Computed values

DFT-PBE gives W_Nb in Li2TaNbO6 (No. 146) (on 1 of 4 sublattice sites) (remark: doubtful) a substitution energy of 2.8 eV.
r²SCAN+SOC predicts that Br_S in zinc-blende ZnS (on 1 of 16 sublattice sites) (remark: doubtful) has a substitution energy of 2.4 eV.